Calculated properties

Interstitial W in monoclinic HfO2 (P21/c) (charge -1, spin 1/2, about C1 symmetry, nucleus: O with 4 Hf at 2.15 to 2.26 Å, 3.03 Å from the atom with the most spin) was studied in r2SCAN on HSE06 geometries, where its C_Q(¹⁷O) equals -0.61 MHz and its net spin within the atom's Voronoi cell equals 0.070 electrons.
Within PBEsol on HSE06 geometries, Ge on Si's site next to Ge on Si's site in α-quartz SiO2 (P3221) (charge -1, spin 1/2, about C1 symmetry, nucleus: O with 2 Ge at 1.72 to 1.92 Å, 1.92 Å from the atom with the most spin) (remark: this charge is never the stable one; the sign means little, as η is near 1) is found to have a C_Q(¹⁷O) of 5.88 MHz.
O at the N position (O_N) in zincblende BN (charge 0, spin 1/2, about Td symmetry, nucleus: O with 4 B at 1.65 Å, part of the defect, 1.65 Å from the atom with the most spin) was studied in r2SCAN on HSE06 geometries (remark: this charge is never the stable one; may not be the lowest state of this charge; not fully relaxed; the cell is far too small for this state), where its C_Q(¹⁷O) equals 0.00 MHz and its net spin within the atom's Voronoi cell equals 0.016 electrons.
Cr at the Ga position (Cr_Ga) in monoclinic Ga2O3 (charge +2, spin 1/2, on the Ga site with 4 O at a mean 1.84 Å, about Cs symmetry, nucleus: O with 1 Cr at 1.69 Å and 1 Ga at 2.14 Å, 1.69 Å from the atom with the most spin) was studied in DD-PBE0 on HSE06 geometries (remark: the sign means little, as η is near 1), where its C_Q(¹⁷O) equals 2.68 MHz.
A vacancy of O next to a vacancy of Si in Si2N2O (Cmc21) (charge -3, spin 1/2, about C1 symmetry, nucleus: O with 2 Si at 1.63 Å, 4.28 Å from the atom with the most spin) was studied in r2SCAN on HSE06 geometries, where its C_Q(¹⁷O) equals -5.26 MHz and its net spin within the atom's Voronoi cell equals 0.005 electrons.
Interstitial H next to interstitial H in rutile TiO2 (P42/mnm) (charge +1, spin 1/2, about C1 symmetry, nucleus: O with 3 Ti at 1.87 to 2.03 Å, 2.03 Å from the atom with the most spin) was studied in PBEsol on HSE06 geometries (remark: this charge is never the stable one; the sign means little, as η is near 1), where its C_Q(¹⁷O) equals 0.98 MHz.
A Ga–O defect pair (Ga_Zn–O_i) in GaInO4Zn (P2/m, monoclinic) (Ga and Zn ordered in rows, charge 0, spin 1/2, about C1 symmetry, nucleus: O with 2 Ga at 1.81 to 1.88 Å, part of the defect and with the most spin) was studied in r2SCAN on HSE06 geometries (remark: this charge is never the stable one; the sign means little, as η is near 1), where its C_Q(¹⁷O) equals -8.45 MHz.
Ga on Hf's site in HfZrO4 (Pc) (polar orthorhombic phase, Hf and Zr in alternate (001) planes, charge -2, spin 1/2, about C1 symmetry, nucleus: O with 2 Zr at 2.06 to 2.16 Å and 1 Hf at 2.09 Å, 2.67 Å from the atom with the most spin) was studied in r2SCAN on HSE06 geometries (remark: this charge is never the stable one; the sign means little, as η is near 1), where its C_Q(¹⁷O) equals -1.34 MHz.
A vacant Ge site (Va_Ge) in rutile GeO2 (charge -2, spin 1, about Ci symmetry, nucleus: O with 2 Ge at 1.90 Å, with the most spin, mean of 2 alike) was studied in PBEsol on HSE06 geometries (remark: the sign means little, as η is near 1), where its C_Q(¹⁷O) equals -7.02 MHz.
A vacancy of Zn next to interstitial H in wurtzite ZnO (P63mc) (charge 0, spin 1/2, about C1 symmetry, nucleus: O with 4 Zn at 1.96 to 1.99 Å, 3.03 Å from the atom with the most spin) was studied in r2SCAN on HSE06 geometries, where its C_Q(¹⁷O) equals -0.66 MHz and its net spin within the atom's Voronoi cell equals 0.036 electrons.
Within r2SCAN on HSE06 geometries, a vacancy–vacancy defect pair (Va_Mg–Va_O) in rocksalt MgO (charge -1, spin 1/2, about C4v symmetry, nucleus: O with 6 Mg at 2.09 to 2.11 Å, 6.33 Å from the atom with the most spin, mean of 4 alike) is found to have a C_Q(¹⁷O) of 0.10 MHz and a net spin within the atom's Voronoi cell of 0.001 electrons.
Within r2SCAN on HSE06 geometries, Si on In's site next to interstitial O in bixbyite In2O3 (Ia-3) (charge +2, spin 1/2, on the In site with 6 O at a mean 2.19 Å, about C1 symmetry, nucleus: O with 1 O at 1.32 Å and 3 In at 2.21 to 2.49 Å, 1.32 Å from the atom with the most spin) is found to have a C_Q(¹⁷O) of -14.7 MHz and a net spin within the atom's Voronoi cell of 0.314 electrons.
Within PBEsol on HSE06 geometries, a Cu interstitial (Cu_i) in α-Al2O3 (R-3c, rhombohedral) (charge 0, spin 1/2, about C1 symmetry, nucleus: O with 3 Al at 1.80 to 1.89 Å and 1 Cu at 2.03 Å, 2.45 Å from the atom with the most spin) (remark: this charge is never the stable one; the sign means little, as η is near 1) is found to have a C_Q(¹⁷O) of -1.76 MHz.
Within r2SCAN on HSE06 geometries, C at the O position (C_O) in monoclinic O2Zr (charge -1, spin 1/2, on the O site with 4 Zr at a mean 2.21 Å, about C1 symmetry, nucleus: O with 4 Zr at 2.14 to 2.28 Å, 2.68 Å from the atom with the most spin) (remark: this charge is never the stable one) is found to have a C_Q(¹⁷O) of -0.79 MHz and a net spin within the atom's Voronoi cell of 0.025 electrons.
Within r2SCAN on HSE06 geometries, Fe at the Sn position (Fe_Sn) in rutile O2Sn (charge -1, spin 5/2, about D2h symmetry, nucleus: O with 2 Sn at 2.03 to 2.04 Å and 1 Fe at 2.04 Å, 2.04 Å from the atom with the most spin, mean of 4 alike) is found to have a C_Q(¹⁷O) of 5.49 MHz and a net spin within the atom's Voronoi cell of 0.114 electrons.
Within r2SCAN on HSE06 geometries, a vacancy of O in HfSiO4 (I41/amd) (charge -3, spin 1/2, about Cs symmetry, nucleus: O with 1 Si at 1.77 Å and 2 Hf at 2.09 to 2.20 Å, 3.76 Å from the atom with the most spin) (remark: the state is in doubt) is found to have a C_Q(¹⁷O) of -2.86 MHz and a net spin within the atom's Voronoi cell of 0.015 electrons.